* near-interface V_S, amorphous HfO2 on 1L WS2, 1.5 Å into the 2D WS2 monolayer from interface 2, 3 W nearest neighbours: HSE06+D3(BJ) (remark: one site in one model; one charge is only metastable; this method missed its lab check) trap energy above the valence band of 1L WS2, -1/-2 transition 2.17 eV, transition level below conduction band of monolayer WS2 (-1/-2) -0.10 eV, (-1/-2) charge transition level above the VBM of amorphous HfO2 3.52 eV, trap level (-1/-2) below E_C of a-HfO2 2.03 eV